Calculated properties

rev-vdW-DF2 gives BO* on Ru(10-15) a net adsorbate charge (Bader partitioning of the electron density) of -0.48 e, a work function shift on adsorption at 1 adsorbate per 1.35 nm² of 0.11 eV and a highest-frequency harmonic mode of the adsorbate of 1152 1/cm.
rev-vdW-DF2 gives atomic H adsorbed on Mo(110) precovered with 2.7 N(CH3)2 per nm² (1.12 nm² cell) a net adsorbate charge (Bader partitioning of the electron density) of -0.48 e, a ΔΦ_ads of -0.01 eV and a highest-frequency harmonic mode of the adsorbate of 1163 1/cm.
rev-vdW-DF2 predicts that CH(ads) on CHC-precovered Rh(111) with a CHC areal density of 3.0 × 10^14 cm⁻² (supercell area of 1.01 nm²) has a net adsorbate charge (Bader partitioning of the electron density) of -0.28 e, a ΔΦ_ads of -0.19 eV and a highest-frequency harmonic mode of the adsorbate of 2962 1/cm.
r²SCAN+rVV10 predicts that YCp3 adsorbed on α-cristobalite SiO2(101) with 4.9 single silanols per nm² (coverage 0.61 per nm², intact) has a Bader net charge on the adsorbed molecule or its fragments of 0.05 e and a vacuum level shift upon adsorption of 0.04 eV.
rev-vdW-DF2 predicts that Si(CH3)2* on Ir(111) has a net adsorbate charge (Bader partitioning of the electron density) of 0.88 e, a work function shift on adsorption at 1 adsorbate per 1.03 nm² of -0.65 eV and a highest-frequency harmonic mode of the adsorbate of 3000 1/cm.